WRuN2 (P3m1) | PET-OMat-S (machine-learned potential) | shear modulus (Hill average): 53.47 GPa | Young's modulus (Hill average): 149.2 GPa | elastic constant C11: 291.3 GPa | elastic constant C12: 146.8 GPa | elastic constant C13: 216.4 GPa | elastic constant C33: 564.9 GPa
PbGeO2 (Cmc21), at the lattice parameters of SnGeO2 | rev-vdW-DF2 | calculated smallest direct gap: 1.790 eV
CrBC (R-3m) | rev-vdW-DF2 | energy of formation: 0.30 eV/atom
scandium indium aluminum nitride Sc2InAl2N5 (C2/c) | PBE | hole mass (harmonic mean over directions): 0.518 m_e
Ti4Nb2C3N3 (Pm), under biaxial strain of +0.8% in the (001) plane | r²SCAN | volume: 10.4 Å³/atom
ordered AlAs0.5Sb0.5 (R3m) | GW (G₀W₀@PBE) | calculated band gap: 1.27 eV
EuBaHfTiO6 (F-43m) | r²SCAN | net moment: 0.70 μB/atom
dreyerite (BiVO4), at 6 gigapascals | PBEsol | static permittivity: 24.9; vs observed: BiVO4 (monoclinic scheelite) at ambient pressure: static permittivity = 68 (ceramic, at microwave frequency)
ordered Sc2Se1.5Te1.5 (Pm) | PBE+D3(BJ) | density of states within about 0.4 eV of the Fermi level: 0.119 states/eV per atom
barium sulfide BaS2 (Cmmm) | LDA (remark: doubtful: it includes the strain energy of another functional's geometry) | energy relative to the I4/mmm structure: -3.73 meV/atom
AgHgAsS3 (Cc), under biaxial strain of -0.5% in the (001) plane | PBE | longest distance from As to its first shell of neighbours: 2.327 Å | strain normal to the (001) plane: 0.454 %
tetragonal perovskite BaTiO3, uniaxially strained by +0.5% along [001] | GW (G₀W₀@LDA) | calculated band gap: 3.41 eV; vs observed: BaTiO3 (P4mm): band gap = 3.3 eV (n-type)
strontium calcium titanium oxide SrCaTi2O6 (I-42m), under biaxial strain of -4.5% in the (001) plane | PBEsol | hole mass (harmonic mean over directions): 0.785 m_e | energy relative to the unstrained cell: 50.16 meV/atom | mean in-plane stress, positive in tension: -16.44 GPa
titanium nitride TiN (I4/mmm) | PBE | density of states within about 0.2 eV of the Fermi level: 0.597 states/eV per atom | mean Fermi velocity: 3.785 10⁵ m/s | spin polarisation near the Fermi level: -1.62 % | largest spin moment on one atom: 0.090 μB
magnesium copper oxide Mg3CuO4 (P2/m) | PBE | volume: 9.6 Å³/atom
magnesium manganese telluride MgMnTe2 (P-4m2), under uniaxial strain of +2.4% in the [001] direction, other dimensions fixed | PBE | mean distance to the nearest neighbour: 2.769 Å | shortest distance from Te to its first shell of neighbours: 2.747 Å | longest distance from Te to its first shell of neighbours: 2.835 Å